Simulation summary

Crystal, Symmetry, System, Theory, Remark, Result
nitrided SiO₂ film on the polar 4H-SiC surfaces, -, C atom (bonded to 4 Si at 1.81 to 1.87 Å; 2.8 Å from the defect's centre; 1.5 Å into the 4H-SiC from the interface at the Si face (0001) of 4H-SiC) at interstitial H (charge -1; 0.7 Å into the amorphous SiO2 from the interface at the Si face (0001) of 4H-SiC) in a stack, r2SCAN ΔSCF on HSE06 geometries, atoms' shifts narrowly missed their lab check; one small model of the interface, C 1s CLS vs. the mean BE inside defect-free 4H-SiC -0.98 eV
a-In-Ga-O (cation ratio In:Ga = 1:2), -, "O atom (bonded to 3 Ga; 2.71 Å from the defect) at interstitial H (charge -1; as H on metal; nearest metals Ga at 1.6 Å, In at 2.5 Å, Ga at 2.7 Å, Ga at 2.8 Å and In at 3.5 Å)", HSE06 on r2SCAN geometries, such values missed their lab check; a learned potential made the glass; usually not the lowest form at this charge; includes a lasting rearrangement of the glass, ¹⁷O quadrupolar coupling constant C_Q 5.32 MHz
interstitial O near the interface of amorphous HfO2 on amorphous In2O3, -, "2.3 Å into the amorphous In2O3 from interface 2, bonded to 1 In + 1 O at charge +2, bonded to 3 In at charge -2, Fermi level at the VBM of amorphous In2O3, against O2 molecules", HISS, one site in one model; not checked against measurements, "ΔEf, charge state 0 1.09 eV"
zinc-blende SiGe, F-43m, "Ir on Si's site, an ordered alloy, charge 0, spin 1/2, about C3v symmetry, nucleus: Ge with 1 Ir at 2.39 Å and 3 Si at 2.39 Å, 2.39 Å from the atom with the most spin", HSE, "rough, as it's sensitive to the k-mesh; the isotropic part lacks core polarization", ⁷³Ge hyperfine principal value A1 (ordered by increasing magnitude) -25.2 MHz; germanium-73 hyperfine tensor eigenvalue with the middle absolute value -25.2 MHz; largest-magnitude principal value of the ⁷³Ge hyperfine tensor -49.6 MHz
ferroelectric LiTaO3, R3c, Sr on Li's site, HSE, a further charge may be stable; this method missed its lab check, maximum stable charge state 1 e; lowest stable charge state 0.00 e
a Ge dangling bond (backed by two Si and one Ge) near the interface of SiO2 on relaxed Si0.5Ge0.5(001), -, "0.9 Å into the Si0.5Ge0.5 from interface 1, total charge 0, reaction: Ge• + H2S → Ge-SH + H", LC-ωPBE, "one path at one site in one model; the released atom ends up bonded, not free; r2SCAN's zero-point terms may not suit the hybrids; not checked against measurements", saddle-point energy relative to the neutral dangling bond and H₂S at infinite separation 1.56 eV
TaSi₂, "P6₂22, no. 180", "Cl diffusing interstitially, direction of maximum diffusivity, lying in (001), in 1 bar HCl + 1 bar H₂, extrapolated from the dilute limit ignoring compound formation", r2SCAN+rVV10 + harmonic transition-state theory on rescaled r2SCAN geometries and vibrations, "not checked against measurements; one saddle of the network is mostly a move of host atoms, with an assumed prefactor", "log10 P (permeability in atoms/m/s, T = 100 °C) -95.5; log10 P (permeability in atoms/m/s, T = 400 °C) -45.4; log10 P (permeability in atoms/m/s, T = 800 °C) -22.0"
an O vacancy near the interface of amorphous SiO2 on monolayer MoS2, -, "4.5 Å into the amorphous SiO2 from interface 1, total charge +1, reaction: Si-H-Si → Si-Si + H on a nearby anion", r2SCAN+rVV10 + transition-state theory with a kT/h prefactor, one path at one site in one model; the products have a lower arrangement; not checked against measurements, zero-point-corrected log10 of the reverse reaction rate in s⁻¹ at 125 °C -4.1; zero-point-corrected log10 of the reverse reaction rate in s⁻¹ at 400 °C 3.1
clean monoclinic ZrO₂ (1̄11) surface, -, "reaction ZnEt2 → ZnEt* + Et* (dissociative adsorption), cell area 1.33 nm²", r2SCAN+rVV10, this method missed its lab check on barriers; a lower path may exist; the saddle may be that of another motion, transition-state energy above the adsorbed reactants 0.71 eV; transition state energy ETS referenced to the non-interacting reactants -0.88 eV; activation energy of the backward reaction 0.09 eV; overall kinetic barrier (largest E_later − E_earlier over all pairs of states) 0.71 eV
a single Bi adatom on Mg(0001), -, -, transition-state theory on r2SCAN+rVV10, this method missed its lab check on barriers, hop frequency per pathway in the easiest direction at 25 °C 4e+10 s⁻¹
gaseous LaH(tBu)2, -, name: bis(tert-butyl)hydridolanthanum, ωB97M-V//ωB97X-D3(BJ), -, "cation energy change on optimisation from the neutral molecule's geometry -0.92 eV; E(anion, rearranged minimum) − E(anion, neutral geometry) -0.22 eV"
α-cristobalite SiO2(101) with 4.9 single silanols per nm², -, "reaction O-H* + Mn(MeCp)(CO)3 → O-Mn(CO)3* + MeCpH (first ligand exchange), 1.63 nm² cell", rev-vdW-DF2//r2SCAN+rVV10, not checked against measurements, "energy of adsorption before reaction, with negative values for bound states -0.70 eV; reaction energy ΔE, separated reactants → separated products 1.78 eV; energy of the adsorbed products relative to the separated reactants, before desorption 1.00 eV; product desorption energy 0.78 eV"
inward diffusion of Cl at the Ni/Si-terminated NiSi(111) surface, -, "axes b < a < c, 1.3 Cl atoms/nm², from its most stable site on the surface to that 2.15 to 4.3 Å deep", BEEF-vdW on rescaled rev-vdW-DF2 geometries, "not checked against measurements; a whole plane shifted sideways, so it may depend on the slab's size; the saddle leads to a state with a displaced host atom", "energy barrier for the entire pathway, neglecting zero-point vibrational energy 6.95 eV"
TaC, "Fm3̄m, no. 225", "vacancy-assisted In migration, C-site substitutional–vacancy pair, vacancy also on the C site", optB86b-vdW on r2SCAN geometries, the same calculation in r2SCAN missed its lab check, activation energy of diffusion at a fixed vacancy concentration 2.92 eV
the reaction SiH2Cl2* → SiHCl2* + H* on Si-terminated IrSi(011) (axes b < a < c) precovered with 10.2 F per nm², -, 1.57 nm² cell, optB88-vdW//rev-vdW-DF2, the same calculation in rev-vdW-DF2 missed its lab check on clean surfaces' barriers; the surface itself rearranges; the layer rearranges into a lower form than its reference; an adsorbed state may be short-lived; it may split as it lands; the layer has a lower arrangement that the search missed; counts from the reactant's rearranged layer; the search may have missed a lower arrangement of the layer; may include a further rebuilding of the surface, activation energy from the adsorbed reactant 0.52 eV
gaseous WCl4(OiPr)2, -, name: tetrachlorodiisopropoxotungsten, ωB97X-D3(BJ), -, ZPE 5.569 eV